Simulation summary

formula	symmetry	system	method	remark	result
TiMoPtCu	Pmmm	-	SCAN+rVV10	-	density of states within about 0.2 eV of the Fermi level 0.652 states/eV per atom; mean Fermi velocity 4.321 10⁵ m/s
SrRhGa	P4/nmm	+0.75% biaxial strain in the (001) plane	r²SCAN	-	density of states within about 0.2 eV of the Fermi level 0.219 states/eV per atom; energy relative to the unstrained cell 1.064 meV/atom; mean in-plane stress, positive in tension 0.923 GPa
Ba2O6RuZn	Fm-3m, No. 225	+1% uniaxial strain parallel to [111]	v2-sregTM	not the ground state	density of states within about 0.2 eV of the Fermi level 0.503 states/eV per atom; spin polarisation near the Fermi level 99.73 %; largest spin moment on one atom 1.287 μB
Ni3V2	I4/mmm, No. 139	-	PBEsol+SOC	-	density of states within about 0.2 eV of the Fermi level 1.011 states/eV per atom